DFT results

Task: estimate the DFT-PBEsol result for a (001) slab of rock-salt CdO (14.1 Å thick film).
Answer: E_surf 0.69 J/m2
Experiment gives CdO (Fm-3m) a mean surface energy of 0.5 J/m² (rough surface enthalpy from heat of dissolution of powder, heat of solution calorimetry).

Task: estimate the PW91 result for a (001) slab of stishovite (SiO₂) (#136) (4.0 Å thick film) (remark: doubtful: it includes the strain energy of another functional's geometry).
Answer: E_surf 2.84 J/m2
In experiments on SiO2 (phase not stated), the mean surface energy is 0.307 J/m² (silica).

Task: estimate the PET-MAD-S 1.6 (machine-learned potential) result for the (100) surface of Si2CGe (P-4m2) (5.2 Å film).
Answer: E_surf 1.31 J/m2

Task: estimate the PET-OMAD-S (machine-learned potential) result for the (001) surface of rock-salt YAs (Fm-3m) (8.7 Å film).
Answer: E_surf 0.77 J/m2